Computed values

crystal	space group	system	functional	result
Sn4IrNi3Sc2	P-4m2	iridium-193 Mössbauer spectra	r²SCAN	isomer shift (IS) at the Ir site relative to Ir metal -0.35 mm/s
C15H12Cl2N2	P-1	-	r2SCAN+rVV10	E_hull 295 meV per atom; cohesive energy 5.05 eV atom⁻¹; theoretical density 1.53 g/cm3
Ga2Cu2Sc	P4/nmm	-	r²SCAN	Sc 3d PDOS at EF (states/eV/Sc atom) 0.96; Cu 3d PDOS at EF (states/eV/Cu atom) 0.12; Ga 4s PDOS at EF (states/eV/Ga atom) 0.035; Ga 4p PDOS at EF (states/eV/Ga atom) 0.44
GaIr4La2As3	P-4m2	-	r²SCAN	N(EF) with SOC 0.56 per eV per atom
C7H13InO2	P-1	-	r2SCAN+rVV10	principal EFG component Vzz at the In site -45.9 ×10²¹ V/m²; asymmetry parameter η of the In EFG tensor 0.33; magnitude of the In quadrupole coupling constant 856 MHz; position of the highest-frequency peak in the indium NQR spectrum 141 MHz
TlCu2Se2O6	P-1	-	r²SCAN	size of the spin moment per copper atom with spin-orbit interaction included 0.37 μB; total spin magnetization with SOC 1.00 μB per formula unit
Mn5HgCl12	C2/m	-	r2SCAN+U+rVV10	enthalpy of formation -1.5 eV atom⁻¹
NiFe3P4	Pm	-	r²SCAN	Fe 3d orbital occupancy per atom 7.0; barycentre of the filled part of the Fe 3d band referenced to the Fermi energy -2.77 eV; Ni 3d orbital occupancy per atom 8.8; barycentre of the filled part of the Ni 3d band referenced to the Fermi energy -3.22 eV; P 3p orbital occupancy per atom 3.6; barycentre of the filled part of the P 3p band referenced to the Fermi energy -5.47 eV